## orthorhombic NbCoGe [Pnma]
r2SCAN meta-GGA results
density of states within about 0.4 eV of the Fermi level: 0.540 states/eV per atom

## hexagonal YLuNi$_4$Sb$_2$ [P$\bar{6}$m2], superlattice with 1/1 periodicity
PET-OMat-S (machine-learned potential) results
formation energy: -0.59 eV per atom

## PbAt$_2$, 2D slab, two monolayers stacked with a 180° twist, astatine above lead
rev-vdW-DF2 results
electron affinity: 4.11 eV

## monoclinic HfTiI$_5$Br [Cm], superlattice with 1/1 periodicity
HSE06+D3(BJ) results
remark: doubtful
largest spin moment on one atom: 1.398 μB

## TaTiNb4Mo6 [Cmmm], 1 + 1 superlattice
DFT-LDA results
calculated band gap: 0.00 eV

## tetragonal NiZnGa [P4$_2$/mmc]
HSE06 hybrid DFT results
density of states within about 0.4 eV of the Fermi level: 0.271 states/eV per atom

## Co2HfSiGe [P4/mmm], 2 + 2 superlattice
MACE-MPA-0 (machine-learned potential) results
volume: 14.1 Å³ per atom

## tetragonal NaPoSeS [I$\bar{4}$m2], superlattice with 1/1 periodicity
GGA-PBEsol results
volume: 24.9 Å³ per atom

## hexagonal Ti$_2$SnP [P6$_3$/mmc]
PBEsol+DMFT results
largest lasting moment of a d shell in the paramagnet: 0.146 μB
largest instantaneous moment of a d shell: 1.643 μB
mass enhancement of the quasiparticles: 1.176

## orthorhombic BaTiO$_3$
HSE06 hybrid DFT results
calculated band gap: 3.59 eV
experiment: BaTiO3 (tetragonal, P4mm): band gap = 3.3 eV

## monoclinic La$_2$Se$_3$ [P2$_1$/m]
QSGW results
median energy of the optical transitions: 5.809 eV

## Os4Al [I4/m]
optB86b-vdW results
remark: doubtful: it includes the strain energy of another functional's geometry
formation energy: 0.07 eV per atom

## tetragonal SrCaPt$_4$Sb$_4$ [P4mm], superlattice with 1/1 periodicity
PET-MAD-S 1.6 (machine-learned potential) results
volume: 23.0 Å³ per atom

## rhombohedral NbWB$_4$ [R3m], superlattice with 1/1 periodicity
HSE06 hybrid DFT results
calculated band gap: 0.00 eV

## tetragonal CoSiGe [P4/mbm], superlattice with 1/1 periodicity
HSE06 hybrid DFT results
remark: doubtful: it includes the strain energy of another functional's geometry
formation energy: -0.01 eV per atom

## tetragonal TaNbMo$_6$ [P4/mmm], superlattice with 2/2 periodicity
r2SCAN meta-GGA results
density of states within about 0.4 eV of the Fermi level: 0.503 states/eV per atom